With HSE, we obtain for Te on Tl's site in TlAgTe (Pnma) (remark: further charges may be stable) a trap level E_t − E_v (+/-) of 0.20 eV and a trap depth E_c − E_t (+/-) of 0.88 eV. Calculations on the C_{O}–Al_{Si} center in low quartz (silica) with HSE (remark: Al_Si–C_O(+3) may not be converged) yield a trap level E_t − E_v (3+/+) of 2.06 eV and a trap depth E_c − E_t (3+/+) of 5.75 eV. Calculations on Cl_{O} in calcium tungstate (I41/a, #88) with r2SCAN with HSE06 band edges (remark: further charges may be stable) yield a trap level E_t − E_v (+/0) of 3.88 eV and a donor ionization energy (+/0) of 1.81 eV. With r2SCAN with HSE06 band edges, we obtain for Bi on the Al site in mullite-type Bi2Al4O9 (4e (0, 0, 0.26)) (remark: further charges may be stable) a trap level E_t − E_v (2+/0) of 2.02 eV, a trap depth E_c − E_t (2+/0) of 2.07 eV and a trap depth E_c − E_t (-/2-) of 0.16 eV. Calculations on Mn on Ga's site in zinc-blende GaAs (F-43m) with r2SCAN with HSE06 band edges yield an acceptor ionization energy (0/-) of 0.24 eV and a trap depth E_c − E_t (0/-) of 1.11 eV. In the lab, GaAs (F-43m) shows a defect level above the valence band of 0.1 eV (for Mn, acceptor, rounded value) and a defect level above the valence band of 110 meV, or 0.11 eV (for Mn, acceptor). Calculations on As_{i} in cristobalite-type boron arsenate (I-4, #82) with r2SCAN with HSE06 band edges yield a trap level E_t − E_v (5+/3+) of 0.29 eV. With HSE, we obtain for Al_{C} in MgB2C2 (Cmce, #64) (at (x, y, z) = (0.12, 0.17, 0.22), Wyckoff 16g) (remark: further charges may be stable) a trap level E_t − E_v (3+/2+) of 0.73 eV, a trap depth E_c − E_t (3+/2+) of 1.16 eV, a trap level E_t − E_v (2+/+) of 0.90 eV, a trap depth E_c − E_t (2+/+) of 0.99 eV, a trap level E_t − E_v (+/0) of 1.84 eV and a donor ionization energy (+/0) of 0.05 eV. With HSE, we obtain for Sb_{Sn} in stannite-type copper cadmium tin sulfide a trap level E_t − E_v (+/0) of 0.79 eV, a donor ionization energy (+/0) of 0.42 eV, an acceptor ionization energy (0/-) of 1.21 eV and a trap depth E_c − E_t (0/-) of 0.00 eV. With HSE, we obtain for Sb_{Sn} in Cu2CdSnSe3S (Cm, #8) a trap level E_t − E_v (+/0) of 0.55 eV and a donor ionization energy (+/0) of 0.18 eV. Calculations on the La_{Hf}–Al_{Si} center in zircon-type hafnium silicate with r²SCAN (remark: the host may rearrange around Al_Si–La_Hf(+1); Al_Si–La_Hf can rearrange into a lower defect) yield a trap level E_t − E_v (+/0) of -0.15 eV. With r2SCAN+rVV10 with HSE06 band edges, we obtain for N_{Se} in rock-salt barium selenide a trap level E_t − E_v (3+/2+) of 0.19 eV and a trap depth E_c − E_t (3+/2+) of 2.61 eV. With HSE, we obtain for C_{Sb} in half-Heusler YNiSb an acceptor ionization energy (0/-) of 0.02 eV and a trap depth E_c − E_t (0/-) of 0.42 eV. With PBE0, we obtain for the Hf_{Al}–Hf_{Al} center in rhombohedral lanthanum aluminate (remark: the host may rearrange around Hf_Al–Hf_Al(0)) a trap level E_t − E_v (2+/0) of 5.29 eV. Calculations on Sb_{Ge} in ordered AgSn0.5Ge0.5S2 (Pmn21, #31) with HSE yield a trap level E_t − E_v (+/-) of 1.17 eV and a trap depth E_c − E_t (+/-) of 1.02 eV. Calculations on S_{i} in Bi4In2S9 (P-3c1, #165) with HSE (remark: further charges may be stable) yield a trap level E_t − E_v (0/2-) of 0.83 eV and a trap depth E_c − E_t (0/2-) of 0.43 eV. With r2SCAN with HSE06 band edges, we obtain for W_{Mg} in Mg3WO6 (R-3, #148) (remark: further charges may be stable) a trap level E_t − E_v (2+/+) of 3.72 eV, a trap depth E_c − E_t (2+/+) of 1.09 eV, a trap level E_t − E_v (+/0) of 4.04 eV, a donor ionization energy (+/0) of 0.77 eV, an acceptor ionization energy (0/-) of 4.56 eV and a trap depth E_c − E_t (0/-) of 0.25 eV. With HSE, we obtain for As vacancy in In4As3P (P-43m) a trap level E_t − E_v (3+/+) of 0.10 eV, a trap depth E_c − E_t (3+/+) of 0.56 eV, a trap level E_t − E_v (+/0) of 0.65 eV and a donor ionization energy (+/0) of 0.00 eV. With HSE, we obtain for P vacancy in alpha-FeP4 (P21/c) (site 4e at 0.35 0.11 0.15) (remark: further charges may be stable) a trap level E_t − E_v (+/0) of 0.79 eV, a donor ionization energy (+/0) of 1.26 eV, an acceptor ionization energy (0/-) of 0.98 eV and a trap depth E_c − E_t (0/-) of 1.07 eV. Calculations on Mn_{Sb} in Ba2LaSbO6 (R-3, #148) with r2SCAN with HSE06 band edges yield a trap level E_t − E_v (2+/+) of 0.68 eV, a trap depth E_c − E_t (2+/+) of 5.17 eV, a trap level E_t − E_v (+/0) of 0.97 eV and a donor ionization energy (+/0) of 4.89 eV. Calculations on Si_{Al} in ordered CuAlTe1.5S0.5 (C2, #5) with DD-RSH-CAM yield a trap level E_t − E_v (+/0) of 1.70 eV, a donor ionization energy (+/0) of 0.77 eV, an acceptor ionization energy (0/-) of 1.83 eV and a trap depth E_c − E_t (0/-) of 0.64 eV. With HSE, we obtain for Cr on Zr's site in amorphous ZrO2 (mean over sites) (remark: this method failed its lab check; a learned potential made the glass; the carrier often lies away from the defect) a trap level E_t − E_v (2+/0) of 1.31 eV and a trap depth E_c − E_t (2+/0) of 3.90 eV. With r2SCAN with HSE06 band edges, we obtain for a vanadium antisite on the Bi site in tetragonal scheelite bismuth vanadate a trap level E_t − E_v (2+/+) of 1.29 eV, a trap depth E_c − E_t (2+/+) of 2.00 eV, a trap level E_t − E_v (+/0) of 1.64 eV, a donor ionization energy (+/0) of 1.65 eV, an acceptor ionization energy (0/-) of 2.24 eV and a trap depth E_c − E_t (0/-) of 1.05 eV. With HSE, we obtain for Si_{i} in orthorhombic dicalcium silicide a trap level E_t − E_v (2+/+) of 0.01 eV, a trap depth E_c − E_t (2+/+) of 0.70 eV, a trap level E_t − E_v (+/0) of 0.38 eV and a donor ionization energy (+/0) of 0.33 eV. With HSE, we obtain for Ge_{Zn} in stannite copper zinc germanium selenide (I-42m, #121) (remark: further charges may be stable) a trap level E_t − E_v (2+/+) of 0.14 eV, a trap depth E_c − E_t (2+/+) of 0.79 eV, a trap level E_t − E_v (+/0) of 0.30 eV and a donor ionization energy (+/0) of 0.62 eV. Calculations on Ag_{Hg} in Hg2P2O7·2H2O (P-1, #2) (atomic position 2i: 0.19, 0.23, 0.02) with DD-RSH-CAM yield a trap level E_t − E_v (+/0) of 0.89 eV. Calculations on Zr_{La} in lanthanum oxyorthosilicate (P21/c, #14) (4e (0.01, 0.12, 0.23)) with r2SCAN with HSE06 band edges yield a trap level E_t − E_v (2-/3-) of 6.06 eV and a trap depth E_c − E_t (2-/3-) of 0.18 eV. Calculations on Nb_{Zr} in orthorhombic zirconium tungsten phosphate with r2SCAN with HSE06 band edges (remark: further charges may be stable) yield a trap level E_t − E_v (+/0) of 3.87 eV and a donor ionization energy (+/0) of 1.41 eV. With r2SCAN with HSE06 band edges, we obtain for Ni_{Ga} in rhombohedral lanthanum gallate (remark: further charges may be stable) a trap level E_t − E_v (3+/+) of 0.16 eV. With r2SCAN with HSE06 band edges, we obtain for C_{O} in Ba3P6O6N8 (P-3, #147) a trap level E_t − E_v (3+/2+) of 0.45 eV. Calculations on Se vacancy in Ag2CdSnSe3S (Cm) (site 2a at 0.63 0 0.23) with DD-RSH-CAM (remark: further charges may be stable) yield a trap level E_t − E_v (2+/0) of 0.33 eV and a trap depth E_c − E_t (2+/0) of 0.78 eV. With r2SCAN with HSE06 band edges, we obtain for Fe_{Hf} in ordered Hf0.875Zr0.125O2 (P-1, #2) (atomic position 2i: 0.33, 0.59, 0.47) (remark: further charges may be stable) a trap level E_t − E_v (+/0) of 1.16 eV and an acceptor ionization energy (0/-) of 1.28 eV. Calculations on Nb on Hf's site in monoclinic HfO2 (P21/c) with r2SCAN with HSE06 band edges yield a trap level E_t − E_v (+/0) of 3.81 eV, a donor ionization energy (+/0) of 1.87 eV, a trap depth E_c − E_t (0/-) of 1.23 eV and a trap depth E_c − E_t (-/2-) of 0.03 eV.